Computed values

HSE06@PBE gives HfO2 in P42/nmc (at 2.5 GPa) a theoretical band gap of 6.47 eV. In experiments on HfO2 (phase not stated) at ambient pressure, the band gap is 5.8 eV (approximate value).